Q: What does DFT (r2SCAN) give for 51R-SiC in R3m (+1.5% biaxial strain in the (0001) plane)?
A: The strain normal to the (0001) plane is -0.250 %.

Q: What does DFT (PBE) give for Co7Cu in P4/mmm (-0.5% isotropic strain within the (001) plane)?
A: The lattice constant a is 2.479 Å, the lattice constant c is 14.28 Å, the density is 9.008 g/cm³, the mean distance to the nearest neighbour is 2.470 Å, the shortest distance from Co to its first shell of neighbours is 2.460 Å and the longest distance from Co to its first shell of neighbours is 2.570 Å.